DFT results

a film of Mg₂Ge (111) (Fm3̄m) on Si (100) (Fd3̄m), coincidence cell 2 was studied in r2SCAN+rVV10, where its W_sep equals 1.19 J/m2, its minimum interfacial distance equals 2.56 Å and its interfacial dipole energy equals -1.78 eV.

Within r2SCAN+rVV10, a film of Nb (110) (Im3̄m) on GdTaO₄ (010) (P2/c) (remark: this method failed a lab check: work of separation) is found to have a W_sep of 1.69 J/m2.

Pnma Tl2BeF4(100) on P63/mmc WSe2(0001) was studied in r2SCAN+rVV10, where its W_sep equals 0.182 J/m2, its minimum interfacial distance equals 3.33 Å and its interfacial dipole energy equals -0.0230 eV.

Within r2SCAN+rVV10, Fm-3m Fe3Si(110) on Pm-3m Fe4N(110) is found to have a W_sep of 4.17 J/m2, a minimum interfacial distance of 2.42 Å and a contact potential of 0.846 eV.

Within r2SCAN+rVV10, a film of BN (0001) (P6₃/mmc) on Bi₂TeO₆ (111) (Cmce) is found to have a W_sep of 0.322 J/m2, a minimum interfacial distance of 1.63 Å and an interfacial dipole energy of 0.667 eV.

Within r2SCAN+rVV10, a film of TiN (001) on anti-anatase-structured Mo₂N (001) is found to have a W_sep of 2.17 J/m2, a work of adhesion (capped at twice the metal surface energy) of 2.17 J/m2 and a metal–substrate distance of 2.40 Å.

a film of BaCu₂S₂ (100) (Pnma) on CaSe (100) (Fm3̄m) was studied in r2SCAN+rVV10, where its W_sep equals 0.959 J/m2, its minimum interfacial distance equals 2.33 Å and its interfacial dipole energy equals 0.899 eV.

a film of BiOF (001) (P4/nmm) on GaS (0001) (P6₃/mmc) was studied in r2SCAN+rVV10, where its W_sep equals 0.282 J/m2, its minimum interfacial distance equals 2.96 Å and its interfacial dipole energy equals 0.118 eV.

Ia-3 Lu2O3(110) on Pnma GdAlO3(100) was studied in r2SCAN+rVV10, where its W_sep equals 2.03 J/m2, its minimum interfacial distance equals 2.12 Å and its interfacial dipole energy equals -1.01 eV.

a film of FeF₂ (101) (P4₂/mnm) on TiO₂ (101) (P4₂/mnm), coincidence cell 2 was studied in r2SCAN+rVV10, where its W_sep equals 2.13 J/m2, its minimum interfacial distance equals 2.03 Å and its interfacial dipole energy equals -0.182 eV.

Within r2SCAN+rVV10, P63/mmc Ru(10-11) on Pna21 ZnSiN2(010) (remark: this method failed a lab check: work of separation) is found to have a W_sep of 2.94 J/m2.

Fm-3m Pt(111) on I4/mcm Mo5Si3(100), fit 4 was studied in r2SCAN+rVV10, where its W_sep equals 4.85 J/m2, its minimum interfacial distance equals 2.35 Å and its contact potential equals 1.51 eV.

F-43m CdSe(110) on Pnnm RuSb2(010) was studied in r2SCAN+rVV10, where its W_sep equals 0.947 J/m2, its minimum interfacial distance equals 2.71 Å and its interfacial dipole energy equals 0.136 eV.

a film of TmIn₃ (100) (Pm3̄m) on Ni₃C (101̄4) (R3̄c) was studied in r2SCAN+rVV10, where its W_sep equals 3.44 J/m2, its minimum interfacial distance equals 2.44 Å and its contact potential equals -0.755 eV.

R-3m Sb(0001) on I4/mmm In(101) was studied in r2SCAN+rVV10, where its W_sep equals 0.595 J/m2, its minimum interfacial distance equals 3.04 Å and its contact potential equals 0.383 eV.

Within r2SCAN+rVV10, Pm-3m LaMg(111) on R-3m HgIn(01-12) is found to have a W_sep of 2.16 J/m2, a minimum interfacial distance of 2.99 Å and a contact potential of -1.61 eV.

Within r2SCAN+rVV10, a film of NbIr (100) (P4/mmm) on La₂O₃ (0001) (P3̄m1), coincidence cell 3 (remark: this method failed a lab check: work of separation) is found to have a W_sep of 1.69 J/m2.

a film of MgCl₂ (0001) (P3̄m1) on SrBi₂O₄ (100) (C2/m) was studied in r2SCAN+rVV10, where its W_sep equals 0.218 J/m2, its minimum interfacial distance equals 3.60 Å and its interfacial dipole energy equals -0.0917 eV.

Within r2SCAN+rVV10, P42/nmc ZrO2(101) on P63mc InN(0001)A is found to have a W_sep of 1.87 J/m2, a minimum interfacial distance of 1.90 Å and an interfacial dipole energy of -0.0514 eV.

Within r2SCAN+rVV10, a film of Ni₃Sn₄ (001) (C2/m) on AgGaTe₂ (103) (I4̄2d) (remark: this method failed a lab check: work of separation) is found to have a W_sep of 1.14 J/m2.

P63/mmc Ru(0001) on Fm-3m KBr(100) was studied in r2SCAN+rVV10 (remark: this method failed a lab check: work of separation), where its W_sep equals 0.513 J/m2.

Within r2SCAN+rVV10, a film of GaAs (100) (F4̄3m) on RbN₃ (112) (I4/mcm) is found to have a W_sep of 0.492 J/m2, a minimum interfacial distance of 2.15 Å and an interfacial dipole energy of 2.25 eV.

Within r2SCAN+rVV10, a film of CoCr₂O₄ (100) (Fd3̄m) on NaYS₂ (101̄4) (R3̄m) is found to have a W_sep of 1.38 J/m2, a minimum interfacial distance of 2.15 Å and an interfacial dipole energy of 1.58 eV.

a film of Bi₂GeO₅ (100) (Cmc2₁) on Cu₂ZnGeS₄ (001) (I4̄2m) was studied in r2SCAN+rVV10, where its W_sep equals 0.690 J/m2, its minimum interfacial distance equals 1.96 Å and its interfacial dipole energy equals -0.182 eV.

a film of NbTe₄ (100) (P4/mcc) on GaN (110) (F4̄3m) was studied in r2SCAN+rVV10 (remark: this method failed a lab check: work of separation), where its W_sep equals 0.549 J/m2.

Within r2SCAN+rVV10, a film of NiGe (001) (Pnma) on CaWO₄ (001) (I4₁/a) (remark: this method failed a lab check: work of separation) is found to have a W_sep of 0.475 J/m2.

Fm-3m LaN(100) on Pnnm FeAs2(101) was studied in r2SCAN+rVV10, where its W_sep equals 1.34 J/m2, its minimum interfacial distance equals 1.80 Å and its interfacial dipole energy equals -2.18 eV.

Within r2SCAN+rVV10, R-3m RbLuO2(10-14) on F-43m CdSe(110) is found to have a W_sep of 0.555 J/m2, a minimum interfacial distance of 2.19 Å and an interfacial dipole energy of -2.35 eV.

a film of ThNi₂ (0001) (P6/mmm) on HfO₂ (101) (P4₂/nmc) was studied in r2SCAN+rVV10 (remark: this method failed a lab check: work of separation), where its W_sep equals 1.63 J/m2.

Within r2SCAN+rVV10, a film of Bi (0001) (R3̄m) on Co (0001) (P6₃/mmc), coincidence cell 2 is found to have a W_sep of 1.35 J/m2, a minimum interfacial distance of 2.62 Å and a contact potential of -1.11 eV.

a film of NiSb₂ (010) (Pnnm) on Ag₂ZnSiS₄ (010) (Pc) was studied in r2SCAN+rVV10 (remark: this method failed a lab check: work of separation), where its W_sep equals 0.508 J/m2.

Within r2SCAN+rVV10, Pnnm CuSe2(101) on Pna21 ZnCl2(010) (remark: this method failed a lab check: work of separation) is found to have a W_sep of 0.532 J/m2.